DFT results

TiSn2Se6 (R-3), sheet, 2 layers by rev-vdW-DF2 => WF 6.09 eV
LuScAlN3 (Imm2, No. 44), (010) facet, 4.5 Å slab by DFT (PBE) => ionization energy 3.33 eV
LiIrGa2 (Fm-3m) by DFT-LDA => density of states N(E) averaged over approximately E_F ± 0.4 eV 0.393 states/eV per atom
AuCd (R-3m, No. 166) by DFT (PBEsol) => lattice parameter a 3.004 Å, c-axis lattice parameter 14.04 Å, mass density 14.04 g/cm^3, average nearest-neighbor distance ⟨d_NN⟩ 2.912 Å, shortest nearest-neighbor distance 2.912 Å; vs experiment: AuCd (trigonal, P31m): density = 14.02 g/cm³ (298 K, X-ray density, X-ray diffraction)
TaVC2 (P4/mmm), (110) surface, 8.7 Å film by r2SCAN meta-GGA => surface energy 1.45 J/m²
TiNb5CrWC4 (Pm, No. 6) by DFT (PBEsol) => mean bond length at the W site for 3-fold coordination 2.117 Å, mean bond length at the Cr site for 3-fold coordination 2.001 Å
C11b NbSi2 (I4/mmm), (001) surface, 12.2 Å film by PW91 => density of states N(E) averaged over approximately E_F ± 0.2 eV 0.366 states/eV per atom
NbMoSe4 (Pmma), sheet, 1 layer by r2SCAN+D3(BJ)-ATM => formation enthalpy -0.78 eV/atom
VCr (Pm-3m, No. 221), Pt on the Cr site (Pt_Cr), 1 of 16 replaced by DFT (PBEsol) => lattice parameter a 2.887 Å, average bond length at the dopant site (8 nearest neighbors) 2.563 Å, relative change in volume per atom 1.044 %
LaCu2In (Fm-3m), (110) surface, 9.6 Å film by DFT (PBEsol) => average nearest-neighbor distance ⟨d_NN⟩ 2.772 Å, z_max − z_min of the slab's atomic positions 8.021 Å, shortest nearest-neighbor distance 2.719 Å
Ge2NBr (Pmn2_1, No. 31), two-dimensional crystal, 2 monolayers by r2SCAN meta-GGA => theoretical minimum vertical band gap 1.339 eV
WReO6 (P4/mmm), V substituting for W, 1 in 4 by DFT (PBE) (remark: doubtful: it includes the strain energy of another functional's geometry) => substitution energy E_sub 0.74 eV
ZrTi2N3 (Immm, No. 71) by r2SCAN meta-GGA => D(E_F) 0.413 states/eV per atom
B4N3P (Cm, No. 8) by r2SCAN meta-GGA => formation enthalpy -0.68 eV/atom
ordered Cd0.5Hg0.5S0.5Se0.5 (R3m, No. 160) by PBE+D3 (remark: doubtful: it includes the strain energy of another functional's geometry) => formation enthalpy -0.49 eV/atom
TiNb3Ru6Al2 (P-3m1, No. 164), (10-10) facet, 7.5 Å slab by rev-vdW-DF2 (remark: doubtful: it includes the strain energy of another functional's geometry) => surface energy 2.88 J/m²